Relaxed structures from a DFT study of interstitial Pt in ScAl7N8 (Cm)

They can include metastable forms and reference structures, such as a clean host or a free molecule. Learned potentials proposed many of the starting structures, and made any amorphous part.

A periodic cell (Al28N32PtSc4, charge -3, atomic moments summing to 0.5 μB), relaxed in r2SCAN with forces of up to 0.36 eV/Å left:
65
Lattice="-5.0116 6.3218 5.4805 5.0116 6.3218 -5.4805 -5.0257 6.3218 -5.484" pbc="T T T"
Al -0.129 11.021 -8.322
N -0.776 9.436 -7.554
Al -2.765 9.357 -7.379
Al 2.286 9.614 -7.257
N -0.594 12.544 -7.28
Al -2.482 12.617 -7.275
Sc -0.258 9.456 -5.561
Al 0.074 6.383 -5.502
Al 0.034 12.54 -5.497
N -3.028 12.555 -5.47
Al -4.969 15.756 -5.507
N -3.028 15.757 -5.476
N 1.772 9.313 -5.4
N -2.863 9.431 -5.315
Al -4.799 9.41 -5.012
N -5.542 14.215 -4.618
N -5.614 17.294 -4.639
Al -2.423 7.779 -4.463
N -0.572 7.785 -4.501
Al 2.532 7.894 -4.5
Al -2.444 11.079 -4.463
N -0.579 11.119 -4.472
Al -2.527 14.141 -4.532
N -5.631 7.917 -4.278
N -5.528 10.875 -4.177
N -3.3 4.746 -2.897
Al 0.053 5.059 -2.918
N 1.96 4.802 -2.808
Al 0.115 8.011 -2.791
Al 0.096 10.989 -2.758
Al -5.059 14.193 -2.813
N -3.069 7.832 -2.674
N 1.991 7.889 -2.688
N -3.145 14.219 -2.724
Al -4.963 7.824 -2.563
N -3.036 11.011 -2.644
Al -4.916 10.994 -2.516
N -0.536 6.549 -2.057
N -0.619 12.498 -1.995
Al -7.39 12.526 -1.867
Al -2.479 12.651 -1.856
Pt -0.326 3.117 -1.764
Al -2.407 6.104 -1.804
Al -7.438 9.445 -1.818
Al -2.423 9.412 -1.802
N -0.518 9.482 -1.841
N -5.498 12.635 -1.797
N -5.557 9.409 -1.723
N -1.564 4.598 -0.982
Sc -0.01 0.11 -0.072
Sc -0.115 6.054 -0.096
N -7.985 12.635 -0.06
N -3.101 6.322 0.02
N -2.939 9.435 0.021
N -2.996 12.637 0
Sc -5.019 9.421 0.274
Al -2.368 4.589 0.761
N -5.674 7.624 0.915
Al -2.386 7.828 0.858
Al -2.433 11.031 0.878
Al -7.54 11.061 0.894
N -5.658 11.27 0.866
Al -4.809 7.574 2.576
N -2.898 7.665 2.624
N -3.019 4.653 2.739

A periodic cell (Al28N32PtSc4, charge -1, atomic moments summing to 0.5 μB), relaxed in r2SCAN with forces of up to 0.32 eV/Å left:
65
Lattice="-5.0116 6.3218 5.4805 5.0116 6.3218 -5.4805 -5.0257 6.3218 -5.484" pbc="T T T"
Al 0.018 11.095 -8.175
Al -2.669 12.626 -7.484
N -0.771 12.67 -7.416
Al -2.488 9.484 -7.294
N -0.613 9.537 -7.35
N -2.897 6.322 -5.467
Al -4.952 9.406 -5.487
N -3.043 9.443 -5.471
N 2.235 9.406 -5.486
N -2.981 12.663 -5.535
Al -1.096 12.855 -5.528
N -3.165 15.894 -5.507
Al 0.047 6.314 -5.446
N 1.996 6.293 -5.437
Sc 0.12 9.645 -5.448
Al -2.415 7.892 -4.558
N -0.539 7.875 -4.563
Al 2.611 7.868 -4.552
N -5.551 7.953 -4.485
Al -2.688 11.014 -4.481
N -5.589 17.33 -4.466
N -5.378 10.869 -4.423
N -0.827 11.204 -4.428
N -5.384 14.372 -4.425
Al -2.905 14.365 -4.437
Al 0.053 4.681 -2.813
N 1.925 4.673 -2.777
Al 0.066 7.935 -2.812
N 1.936 7.944 -2.78
N -3.039 4.728 -2.727
Al -4.983 7.879 -2.716
N -3.042 7.882 -2.726
Al 0.062 11.114 -2.745
Al -4.961 11.004 -2.627
N -3.086 11.033 -2.637
N -3.154 14.231 -2.576
Al -5.01 14.262 -2.609
N -0.435 6.312 -2.093
Al -2.329 6.302 -1.924
N -5.615 9.423 -1.861
N -0.506 9.49 -1.869
N -0.602 12.645 -1.914
Al -2.374 3.136 -1.821
N -0.468 3.127 -1.848
Al -7.505 9.455 -1.79
Al -2.4 9.461 -1.827
Al -7.42 12.626 -1.811
N -5.53 12.624 -1.802
Al -2.488 12.639 -1.806
N -2.202 6.31 -0.062
Sc -0.132 6.301 -0.027
N -2.78 9.472 -0.002
Al -0.026 9.549 0.001
Sc -9.97 12.632 0
Sc -4.911 9.291 0.059
Pt -4.064 5.964 0.558
Al -7.442 11.048 0.912
Al -2.424 11.039 0.934
N -5.558 11.087 0.908
Al -2.225 4.561 0.993
Al -2.335 7.923 0.961
N -6.08 8.012 1.099
Al -4.971 7.814 2.626
N -2.973 4.708 2.81
N -2.987 7.892 2.786

A periodic cell (Al56N64PtSc8, charge +1, atomic moments summing to 0.8 μB), relaxed in r2SCAN with forces of up to 0.11 eV/Å left:
129
Lattice="-10.0372 -6.3218 -0.0035 10.0372 -6.3218 0.0035 0.0141 -6.3218 10.9645" pbc="T T T"
Al 0.021 -9.474 0.019
N 1.996 -9.513 0.005
N -7.952 -6.334 0.009
Al -4.979 -6.312 0.005
Sc 0.059 -6.232 0.034
Sc 4.936 -3.143 0.001
Sc -0.002 -0.03 0.014
Pt 0.979 -3.637 0.796
Al 2.555 -11.083 0.947
Al -2.485 -11.026 0.931
Al 2.575 -7.957 0.939
Al -2.47 -7.916 0.928
Al 2.84 -4.978 0.935
N -0.585 -10.977 0.969
N -0.565 -7.949 0.959
Al -7.325 -7.813 0.977
N 4.479 -7.841 0.985
Al 7.408 -7.797 1.029
N -5.471 -7.736 1.039
N 4.639 -4.917 1.016
N -5.574 -4.821 0.99
Al -2.665 -4.809 1.023
N -0.766 -1.627 1.025
N -0.828 -4.664 1.106
Al 0.028 -11.055 2.733
N -8.095 -7.906 2.743
Al 0.026 -7.928 2.73
N 1.94 -7.933 2.744
N 1.938 -4.736 2.73
Al 0.015 -1.621 2.742
Al -4.92 -11.094 2.78
N -3.033 -11.085 2.775
N 1.942 -11.056 2.755
Al 4.989 -11.083 2.789
Al -4.935 -7.871 2.778
N -3.037 -7.887 2.768
Al 4.999 -7.888 2.778
N 6.895 -7.878 2.815
N -3.152 -4.76 2.822
Al -0.069 -4.739 2.849
N -0.607 -9.487 3.535
N 4.355 -6.31 3.545
Al -7.437 -9.466 3.647
N -5.524 -9.489 3.645
Al -2.484 -9.485 3.643
N -5.666 -6.333 3.566
N -0.666 -3.151 3.593
N -0.509 -12.658 3.661
Al -2.418 -12.644 3.674
Al 2.493 -12.642 3.661
Al 2.558 -9.494 3.671
N 4.467 -9.481 3.683
Al 7.486 -9.476 3.679
Al 2.485 -6.362 3.651
Al -2.45 -6.331 3.682
N -0.531 -6.343 3.687
Sc -0.004 -15.791 5.514
N -2.949 -12.653 5.474
Al 0.036 -12.644 5.516
N 1.976 -12.641 5.509
Sc 5.008 -12.643 5.489
N -7.976 -9.489 5.455
Al -4.987 -9.491 5.497
N -3.026 -9.487 5.494
Sc -0.015 -9.489 5.483
N 2.052 -9.486 5.49
Al 5.037 -9.48 5.528
N 6.991 -9.478 5.523
N -2.955 -6.315 5.484
Al 0.029 -6.331 5.529
N 1.971 -6.332 5.493
Sc 5.016 -6.328 5.469
Al -2.456 -14.206 6.434
Al 2.539 -14.244 6.411
Al -7.5 -11.055 6.407
Al -2.466 -11.096 6.402
Al 7.579 -11.074 6.431
N -5.622 -10.979 6.44
Al 2.544 -11.05 6.435
N -5.622 -8.007 6.44
Al -2.469 -7.877 6.401
Al 2.546 -7.923 6.431
N -0.577 -14.118 6.493
N -0.585 -11.164 6.478
N 4.426 -10.975 6.467
N 4.428 -7.982 6.467
N -0.59 -7.812 6.471
N -0.576 -4.837 6.473
Al -4.942 -14.227 8.206
N -3.045 -14.22 8.237
N 1.947 -14.22 8.227
N -8.093 -11.095 8.226
Al -5.034 -11.078 8.195
N -3.134 -11.098 8.189
Al 0.026 -11.069 8.24
Al 5.099 -11.054 8.204
N 6.994 -11.054 8.233
Al -5.028 -7.909 8.19
N -3.132 -7.877 8.186
Al 0.02 -7.894 8.227
N 1.929 -7.915 8.248
Al 0.032 -4.764 8.237
Al 0.035 -14.195 8.254
N 1.94 -11.062 8.261
Al -2.609 -9.487 8.936
N -5.636 -9.491 8.997
N -0.704 -9.476 9.038
N 4.506 -9.481 8.954
N -0.612 -6.336 9.04
Al -2.442 -15.8 9.146
N -0.514 -15.805 9.141
Al 2.504 -15.819 9.108
Al -7.463 -12.664 9.139
N -5.551 -12.657 9.137
Al 2.6 -12.658 9.115
Al -2.489 -12.642 9.126
N -0.6 -12.622 9.077
N 4.511 -12.641 9.119
Al 7.544 -12.64 9.104
Al 2.637 -9.48 9.069
N 2.178 -12.741 10.942
Al 5.11 -12.683 10.943
N 7.013 -12.629 10.946
Sc -5.025 -9.496 10.927
N -2.904 -9.468 10.916
Al -1.016 -9.429 10.873
N -2.955 -15.791 10.96
N -3.045 -12.642 10.962
N 2.713 -9.43 10.955

A periodic cell (Al28N32PtSc4), relaxed in r2SCAN with forces of up to 0.31 eV/Å left:
65
Lattice="-5.0116 6.3218 5.4805 5.0116 6.3218 -5.4805 -5.0257 6.3218 -5.484" pbc="T T T"
Al 0.016 11.074 -8.235
N -0.728 12.673 -7.478
N -0.663 9.55 -7.376
Al -2.606 12.673 -7.401
Al -2.54 9.515 -7.334
Al -2.544 15.825 -7.336
Al 0.026 6.341 -5.475
Sc -5.011 6.351 -5.451
N -3.117 9.446 -5.525
Al -5.018 9.458 -5.483
N 2.104 9.562 -5.463
Sc 0.009 9.684 -5.46
N -2.964 12.662 -5.455
Al -5.015 15.882 -5.476
N -3.113 15.884 -5.525
N 1.967 6.351 -5.442
Al -1.108 12.652 -5.082
Al -2.429 7.927 -4.627
N -0.549 7.896 -4.593
Al 2.534 7.955 -4.556
N -5.633 8.017 -4.506
N -5.629 17.329 -4.502
N -5.414 10.936 -4.434
Al -2.817 10.935 -4.42
N -5.413 14.407 -4.428
Al -2.81 14.391 -4.424
N -0.946 11.04 -4.287
N -3.028 4.726 -2.824
Al 0.05 4.725 -2.825
N 1.918 4.744 -2.763
Al -5 7.953 -2.757
N -3.021 7.959 -2.825
Al 0.041 7.964 -2.82
N 1.909 7.954 -2.765
Al -0.021 11.094 -2.694
Al -5.025 11.057 -2.624
N -3.164 11.059 -2.577
Al -5.021 14.286 -2.622
N -3.161 14.278 -2.578
Al -2.278 6.33 -2.08
N -0.444 6.342 -2.083
N -5.681 9.476 -1.901
Al -7.501 12.668 -1.861
N -0.632 12.666 -1.891
Al -2.435 3.209 -1.81
N -0.533 3.209 -1.817
Al -2.434 9.482 -1.811
N -0.532 9.483 -1.811
N -5.603 12.671 -1.822
Al -2.527 12.668 -1.795
Pt -4.155 6.457 -0.67
Sc -0.153 6.351 -0.021
Sc -4.996 9.31 0.01
N -2.896 9.471 0.018
N -7.948 12.666 -0.032
N -2.308 6.35 0.057
Al -7.439 11.082 0.852
N -5.559 11.106 0.887
Al -2.475 11.072 0.925
Al -2.305 4.722 0.985
Al -2.305 7.98 0.984
N -5.955 7.953 1.196
N -3.101 4.774 2.715
N -3.095 7.923 2.718
Al -5.029 7.916 2.787

A periodic cell (Al28N32PtSc4, charge +4), relaxed in HSE06 with forces of up to 0.17 eV/Å left:
65
Lattice="-5.0116 6.3218 5.4805 5.0116 6.3218 -5.4805 -5.0257 6.3218 -5.484" pbc="T T T"
Al 0.006 11.034 -8.216
N -0.62 9.482 -7.364
Al -2.504 9.478 -7.294
Al -2.434 12.621 -7.27
N -0.5 12.621 -7.265
Al -2.503 15.763 -7.294
N -3.163 9.356 -5.518
N 2.073 9.457 -5.473
N -3.162 15.885 -5.518
Al -0.068 6.299 -5.365
Sc -0.048 9.537 -5.432
N -3.111 12.621 -5.428
N 1.872 6.299 -5.317
Al -3.368 10.901 -4.613
Al -3.369 14.341 -4.612
N -0.619 7.848 -4.504
N -5.673 7.899 -4.481
Al -2.501 7.862 -4.543
Al 2.493 7.887 -4.463
N -5.401 10.883 -4.491
N -0.443 11.287 -4.455
N -5.4 14.358 -4.492
N -5.673 17.342 -4.481
Pt -1.776 12.622 -3.753
Al 0.032 4.719 -2.755
Al 0.032 7.878 -2.755
N -3.105 4.687 -2.74
N 1.93 4.73 -2.66
Al -5.005 7.886 -2.736
N -3.104 7.911 -2.74
N 1.93 7.868 -2.66
Al 0.169 11 -2.704
N -3.099 11.098 -2.726
N -3.099 14.144 -2.726
Al -5.087 11.023 -2.621
Al -5.088 14.218 -2.62
Al -2.491 6.299 -1.965
N -0.624 6.299 -2.038
N -0.695 12.621 -2.02
N -0.552 3.11 -1.863
N -5.63 9.438 -1.884
N -0.552 9.488 -1.864
Al -2.451 3.15 -1.842
Al -2.45 9.448 -1.843
Al -7.439 12.621 -1.786
N -5.539 12.62 -1.768
Al -2.74 12.621 -1.58
Al -4.7 6.299 -0.078
Sc -0.34 6.299 -0.098
Al -0.1 2.981 -0.042
N -2.744 6.299 -0.004
Sc -5.06 9.382 0.049
N -2.94 9.462 0.007
Al -0.1 9.617 -0.042
N -8.006 12.621 0
Sc -0.033 12.621 -0.022
Al -7.512 11.058 0.937
Al -2.386 4.643 0.964
N -5.454 7.632 1.026
Al -2.387 7.955 0.964
Al -2.519 11.032 1.017
N -5.63 11.072 0.977
N -2.969 4.725 2.76
Al -4.843 7.92 2.777
N -2.97 7.872 2.761

A periodic cell (Al28N32PtSc4, charge +3, net moment 1 μB), relaxed in HSE06 with forces of up to 0.13 eV/Å left:
65
Lattice="-5.0116 6.3218 5.4805 5.0116 6.3218 -5.4805 -5.0257 6.3218 -5.484" pbc="T T T"
Al 0.081 11.062 -8.236
N -0.676 9.418 -7.538
N -0.555 12.618 -7.403
Al -2.448 12.694 -7.345
Al -2.725 9.56 -7.169
Al -0.17 12.495 -5.56
Al -4.696 15.813 -5.6
N -2.968 6.341 -5.5
Al 0.01 6.394 -5.479
N 1.956 6.395 -5.502
Sc -0.018 9.463 -5.547
N 2.048 9.491 -5.503
Sc -4.961 12.641 -5.515
N -2.838 12.632 -5.492
N -2.762 15.86 -5.53
Al -5.038 9.492 -5.408
N -3.094 9.495 -5.388
Sc -5.038 18.897 -5.449
Al 2.55 7.95 -4.557
Al -2.483 7.897 -4.521
N -0.6 7.861 -4.516
N -5.605 7.952 -4.534
N -5.616 11.019 -4.515
Al -2.474 11.057 -4.486
N -0.613 11.066 -4.497
Al -2.478 14.208 -4.544
N -4.987 14.364 -4.506
N -5.666 17.13 -4.523
N -3.057 4.724 -2.766
Al -4.962 7.919 -2.779
Al 0.024 7.903 -2.756
N 1.935 7.913 -2.753
Al -4.959 11.062 -2.77
Al 0.061 11.07 -2.76
Al -0.017 4.819 -2.712
N 1.882 4.816 -2.693
N -3.07 7.919 -2.717
N -3.054 11.052 -2.685
Al -4.739 14.146 -2.692
N -2.866 14.234 -2.681
Al -7.463 9.509 -1.966
N -5.599 9.487 -2.03
Al -2.522 6.331 -1.851
N -0.648 6.367 -1.919
N -0.558 12.616 -1.897
Al -2.386 3.2 -1.806
N -0.482 3.208 -1.802
Al -2.41 9.467 -1.817
N -0.483 9.492 -1.815
Al -7.428 12.64 -1.843
Al -2.434 12.614 -1.823
N -5.509 12.655 -1.843
N -3.186 6.202 -0.076
Sc -5.255 9.566 -0.074
N -3.049 9.451 0.034
Al -3.431 7.727 0.843
Al -2.477 4.737 0.911
Al -7.409 11.156 0.938
Al -2.722 11.197 0.916
N -5.396 7.775 0.958
N -5.53 11.234 0.99
Pt -1.695 9.165 1.647
N -3.053 4.784 2.722
N -3.084 7.914 2.745
Al -5.099 7.904 2.836

A periodic cell (Al28N32PtSc4, charge +2), relaxed in HSE06:
65
Lattice="-5.0116 6.3218 5.4805 5.0116 6.3218 -5.4805 -5.0257 6.3218 -5.484" pbc="T T T"
Al -0.042 10.966 -8.181
N -0.685 9.421 -7.384
Al -2.553 9.473 -7.318
Al -2.394 12.609 -7.272
N -0.497 12.59 -7.279
N -3.232 9.624 -5.562
N -3.08 6.369 -5.451
Sc 0.143 9.526 -5.537
N 2.298 9.532 -5.498
N -2.965 12.643 -5.487
Al -4.989 15.752 -5.467
N -3.044 15.776 -5.463
Al -0.009 12.638 -5.413
Al -3.459 8.099 -4.639
Al -2.487 11.059 -4.574
N 0.32 7.839 -4.54
Al 2.328 7.91 -4.529
N -5.39 8.034 -4.506
N -5.616 11.092 -4.48
N -0.591 11.108 -4.511
Al -2.47 14.19 -4.549
N -5.61 14.275 -4.517
N -5.553 17.215 -4.477
Pt -1.68 6.732 -3.87
Al 0.076 4.764 -2.757
N 1.954 4.767 -2.759
N -3.054 11.015 -2.759
Al -4.95 11.063 -2.75
Al 0.059 11.069 -2.762
N -3.183 4.609 -2.652
N -3.108 7.902 -2.725
Al 0.279 7.989 -2.697
Al -5.007 14.222 -2.749
N -3.09 14.198 -2.742
Al -5.126 7.905 -2.647
N 2.163 7.903 -2.614
N -0.67 6.402 -2.06
Al -2.439 12.606 -1.961
N -0.575 12.647 -2.022
Al -2.428 3.101 -1.873
N -0.541 3.19 -1.941
N -5.576 9.523 -1.885
Al -7.45 9.53 -1.796
Al -2.415 9.477 -1.834
N -0.488 9.479 -1.829
N -5.51 12.636 -1.808
Al -7.442 12.666 -1.799
Al -2.711 6.221 -1.75
Al -0.261 3.298 -0.058
Sc -0.004 6.351 -0.074
N -2.746 12.55 -0.063
Al -4.697 12.652 -0.107
N -2.971 9.46 -0.012
Sc -5.043 9.565 0.048
Sc -0.279 12.584 -0.045
N -3.076 6.315 0.063
N -5.598 7.85 0.949
Al -2.472 7.906 0.948
Al -2.398 10.964 0.945
Al -2.444 4.78 1.001
Al -7.724 10.994 0.981
N -5.658 11.341 0.961
Al -4.95 7.887 2.703
N -3.048 4.759 2.798
N -3.062 7.883 2.755

A periodic cell (Al28N32PtSc4, charge +1, net moment 1 μB), relaxed in HSE06:
65
Lattice="-5.0116 6.3218 5.4805 5.0116 6.3218 -5.4805 -5.0257 6.3218 -5.484" pbc="T T T"
Al 0.034 11.042 -8.243
N -0.62 9.529 -7.374
Al -2.571 12.66 -7.406
N -0.647 12.668 -7.361
Al -2.503 9.511 -7.323
Sc -4.981 6.33 -5.487
N 1.985 6.331 -5.469
Al -4.982 9.44 -5.495
N -3.079 9.447 -5.523
N 2.121 9.525 -5.482
Sc 0.04 9.601 -5.461
N -2.919 12.64 -5.47
N -3.074 15.834 -5.541
Al -4.976 15.868 -5.484
Al -1.009 12.621 -5.251
Al -2.418 7.914 -4.671
N -0.543 7.852 -4.561
Al 2.556 7.916 -4.581
N -5.61 7.981 -4.525
N -5.596 17.332 -4.508
N -5.401 10.911 -4.448
Al -2.72 10.934 -4.44
N -0.841 11.053 -4.372
Al -2.711 14.347 -4.449
N -5.387 14.401 -4.439
N -3.024 4.67 -2.88
N -3.036 7.936 -2.852
Al 0.088 4.706 -2.803
N 1.962 4.744 -2.765
Al 0.072 7.936 -2.797
N 1.947 7.921 -2.778
Al -5.012 7.968 -2.785
Al 0.013 11.079 -2.729
Al -4.977 11.042 -2.646
N -3.109 11.031 -2.611
Al -4.966 14.27 -2.64
N -3.101 14.251 -2.617
Al -2.254 6.279 -2.354
N -0.476 6.317 -2.024
Al -7.525 9.476 -1.86
N -5.646 9.471 -1.904
N -0.596 12.642 -1.919
Al -7.458 12.651 -1.875
Al -2.402 3.179 -1.829
N -0.503 3.178 -1.834
Al -2.402 9.462 -1.813
N -0.506 9.468 -1.828
Al -2.487 12.643 -1.819
N -5.557 12.655 -1.836
Pt -3.918 6.525 -0.735
Sc -0.116 6.332 0.016
Sc -4.961 9.344 0.005
N -2.874 9.474 0.016
N -7.925 12.639 -0.044
Al -4.965 12.64 0
N -2.358 6.352 0.316
Al -7.421 11.033 0.8
N -5.542 11.101 0.913
Al -2.443 11.076 0.911
Al -2.272 4.63 1.022
N -5.845 7.888 1.105
Al -2.258 8.05 1.057
N -3.068 4.74 2.732
Al -4.996 7.888 2.753
N -3.064 7.929 2.756

A periodic cell (Al28N32PtSc4), relaxed in HSE06:
65
Lattice="-5.0116 6.3218 5.4805 5.0116 6.3218 -5.4805 -5.0257 6.3218 -5.484" pbc="T T T"
Al 0.043 11.077 -8.302
Al -2.287 9.473 -7.56
N -0.455 9.462 -7.555
Al 2.412 9.454 -7.401
Al -2.443 12.594 -7.293
N -0.542 12.596 -7.297
Al -2.533 15.781 -7.277
Pt -4.164 9.363 -6.149
N -2.914 6.337 -5.464
Sc -5.006 6.486 -5.471
Sc -0.161 9.454 -5.501
Sc -5.01 12.449 -5.462
N -2.922 12.566 -5.465
Al -4.995 15.784 -5.474
N -2.313 9.453 -5.426
N 2.06 9.462 -5.448
N -3.053 15.777 -5.446
N -5.567 14.228 -4.591
Al -2.486 14.173 -4.56
N -5.565 17.343 -4.592
Al -2.313 7.826 -4.498
Al -2.314 11.081 -4.499
N -0.394 7.725 -4.429
Al 2.213 7.73 -4.421
N -0.396 11.184 -4.434
N -5.955 7.85 -4.296
N -5.956 11.086 -4.297
N -3.1 4.741 -2.767
Al 0.018 4.729 -2.753
N 1.99 4.754 -2.822
N -3.101 7.882 -2.762
N -3.104 11.029 -2.766
Al -4.975 14.165 -2.818
N -3.106 14.171 -2.768
Al -5.037 7.886 -2.699
Al -5.039 11.033 -2.698
Al -0.004 7.839 -2.622
N 1.858 7.849 -2.578
Al -0.006 11.07 -2.623
N -0.722 3.13 -1.987
Al -2.532 6.29 -1.852
N -0.653 6.254 -1.888
N -5.646 9.46 -1.894
Al -2.48 9.457 -1.856
Al -2.536 12.622 -1.854
N -0.659 12.651 -1.894
N -0.583 9.456 -1.82
Al -7.453 12.646 -1.812
N -5.551 12.643 -1.813
Al -5.011 6.344 0.002
N -3.109 6.36 -0.043
Sc -5.007 9.455 0.028
N -2.94 9.461 -0.028
Al -5.009 12.568 0.008
N -3.107 12.562 -0.043
Al -1.091 3.151 0.393
Al -2.423 7.88 0.855
Al -2.422 11.044 0.855
Al -7.494 11.057 0.921
N -5.625 7.793 0.971
N -5.62 11.114 0.975
Al -2.805 4.872 1.06
N -3.015 7.847 2.657
Al -4.998 7.852 2.723
N -3.155 4.746 2.902

A periodic cell (Al28N32PtSc4, charge -1, net moment 1 μB), relaxed in HSE06:
65
Lattice="-5.0116 6.3218 5.4805 5.0116 6.3218 -5.4805 -5.0257 6.3218 -5.484" pbc="T T T"
Al 0.065 11.055 -8.326
N -0.454 9.448 -7.596
Al -2.301 9.496 -7.539
Al 2.527 9.446 -7.409
Al -2.41 12.6 -7.31
N -0.502 12.554 -7.269
Al -2.513 15.766 -7.279
Pt -4.209 9.22 -6.114
Sc -4.977 6.563 -5.478
N 2.126 9.427 -5.452
N -2.257 9.506 -5.521
Sc -0.127 9.457 -5.541
Sc -4.991 12.412 -5.487
N -2.907 12.557 -5.477
Al -4.963 15.781 -5.484
N -3.019 15.766 -5.448
Al -2.369 7.874 -4.568
N -5.529 14.206 -4.622
Al -2.456 14.157 -4.569
N -5.522 17.342 -4.621
N -0.376 7.74 -4.453
Al -2.279 11.076 -4.529
Al 2.138 7.685 -4.407
N -0.36 11.161 -4.432
N -5.91 11.049 -4.293
N -6.069 7.683 -4.154
N 2.03 4.779 -2.855
N -3.075 4.723 -2.772
Al 0.076 4.74 -2.803
N -3.07 7.871 -2.769
N -3.073 11.015 -2.787
Al -4.946 14.167 -2.843
N -3.073 14.169 -2.775
Al -5.009 7.842 -2.671
Al -5 11.022 -2.699
Al -0.025 7.84 -2.629
Al 0.023 11.061 -2.626
N 1.823 7.851 -2.544
N -0.638 3.149 -2.176
N -0.634 6.238 -1.912
Al -2.503 6.271 -1.873
N -5.615 9.442 -1.894
Al -2.463 9.45 -1.861
Al -2.51 12.614 -1.87
N -0.638 12.638 -1.91
N -0.573 9.456 -1.821
Al -7.43 12.636 -1.835
N -5.529 12.641 -1.85
N -3.06 6.337 -0.051
N -3.121 12.541 -0.079
Al -4.962 6.311 0.005
Sc -4.985 9.447 0.043
N -2.915 9.452 -0.033
N -7.875 12.632 -0.008
Al -5.021 12.577 -0.031
Al -1.036 3.017 0.58
Al -2.385 7.87 0.847
Al -2.376 11.054 0.831
N -5.595 7.755 0.938
Al -7.464 11.053 0.914
N -5.595 11.131 0.934
Al -2.748 4.836 1.036
N -2.984 7.837 2.639
Al -4.957 7.837 2.698
N -3.123 4.727 2.883

A periodic cell (Al28N32PtSc4, charge -2), relaxed in HSE06 with forces of up to 0.24 eV/Å left:
65
Lattice="-5.0116 6.3218 5.4805 5.0116 6.3218 -5.4805 -5.0257 6.3218 -5.484" pbc="T T T"
N -1.098 13.953 -9.539
Al 0.087 11.067 -8.327
N -0.429 9.454 -7.631
Al -2.283 9.525 -7.516
Al -2.381 12.628 -7.304
N -0.469 12.548 -7.236
Pt -4.157 9.063 -6.014
Sc -0.083 9.494 -5.565
N -2.145 9.605 -5.593
Sc -4.983 6.601 -5.459
N 2.157 9.428 -5.466
Sc -4.98 12.411 -5.483
N -2.897 12.574 -5.469
Al -4.936 15.795 -5.472
N -2.986 15.782 -5.427
Al -2.426 7.95 -4.602
N -5.507 14.21 -4.631
Al -2.419 14.163 -4.555
N -5.514 17.343 -4.613
N -0.349 7.787 -4.458
Al -2.234 11.101 -4.532
Al 2.123 7.699 -4.381
N -0.309 11.17 -4.411
N -5.87 11.018 -4.296
Al -4.917 14.181 -2.854
N -3.059 4.752 -2.769
Al 0.096 4.797 -2.846
N 2.042 4.806 -2.837
N -3.048 11.027 -2.785
N -3.045 14.177 -2.769
N -3.041 7.891 -2.742
Al -4.976 11.02 -2.693
Al -4.985 7.848 -2.641
Al -0.03 7.873 -2.627
Al 0.056 11.074 -2.612
N 1.811 7.878 -2.507
N -0.621 3.217 -2.372
Al -2.411 3.147 -1.954
Al -2.479 6.289 -1.868
N -0.615 6.262 -1.912
Al -2.483 12.625 -1.864
N -0.622 12.634 -1.906
N -5.509 12.659 -1.872
Al -7.494 9.456 -1.779
N -5.581 9.451 -1.85
Al -2.453 9.47 -1.839
N -0.563 9.481 -1.801
Al -7.415 12.652 -1.825
Al -5.005 12.633 -0.058
N -3.103 12.561 -0.077
Al -4.912 6.31 0.025
N -3.012 6.336 -0.035
N -2.91 9.468 -0.01
N -7.856 12.635 -0.007
Sc -4.984 9.463 0.115
Al -1.015 2.952 0.59
Al -2.361 11.075 0.846
N -5.565 7.729 0.949
Al -2.365 7.884 0.861
Al -7.431 11.084 0.924
N -5.569 11.209 0.894
Al -2.699 4.818 1.039
N -2.957 7.853 2.648
Al -4.937 7.87 2.746
N -3.086 4.732 2.888

A periodic cell (Al28N32PtSc4, charge -3, net moment 1 μB), relaxed in HSE06 with forces of up to 0.28 eV/Å left:
65
Lattice="-5.0116 6.3218 5.4805 5.0116 6.3218 -5.4805 -5.0257 6.3218 -5.484" pbc="T T T"
Al 0.112 11.053 -8.334
N -0.404 9.457 -7.637
Al -2.249 9.457 -7.454
N -0.486 12.52 -7.261
Al -2.398 12.579 -7.244
Sc 0.048 9.457 -5.558
N -1.982 9.457 -5.537
N 2.272 9.457 -5.539
Al -4.904 15.778 -5.47
N -2.965 6.385 -5.443
N -2.965 12.528 -5.443
N -2.961 15.778 -5.356
Al -2.901 8.089 -4.699
Al -2.902 10.824 -4.699
Al -2.43 14.094 -4.554
N -5.483 14.22 -4.623
N -5.483 17.337 -4.623
Al 2.119 7.721 -4.394
N 0.17 7.789 -4.44
N 0.17 11.124 -4.44
N -6.054 7.741 -4.102
N -6.054 11.172 -4.102
Al -4.9 14.183 -2.853
N -3.031 4.755 -2.768
Al 0.118 4.812 -2.839
N 2.074 4.764 -2.832
N -3.12 7.922 -2.792
N -3.12 10.991 -2.792
N -3.032 14.159 -2.768
N -0.577 3.135 -2.572
Al -5.044 7.851 -2.59
Al 0.083 7.882 -2.622
Al 0.083 11.031 -2.622
Al -5.044 11.063 -2.59
N 1.93 7.871 -2.417
Al -2.347 3.135 -1.965
N -0.623 6.304 -1.984
N -0.623 12.609 -1.984
Al -2.474 6.334 -1.933
Al -2.474 12.579 -1.933
N -5.567 9.457 -1.772
Al -2.48 9.457 -1.846
N -0.577 9.457 -1.806
Al -7.41 12.656 -1.763
N -5.498 12.716 -1.781
Al -7.463 9.457 -1.69
Pt 0.578 3.134 -0.695
N -2.95 6.407 -0.114
N -2.95 12.506 -0.114
Sc -0.096 0.252 -0.028
Sc -0.096 6.019 -0.028
Al -4.863 6.266 -0.03
N -2.921 9.457 -0.005
Al -4.864 12.648 -0.03
Sc -5.003 9.457 0.212
Al -1.049 3.135 0.757
N -5.575 7.644 0.884
Al -2.329 7.886 0.851
Al -2.329 11.027 0.851
Al -7.442 11.141 0.926
N -5.575 11.27 0.884
Al -2.892 4.871 1.087
Al -4.894 7.78 2.641
N -2.937 7.827 2.648
N -3.082 4.72 3.063
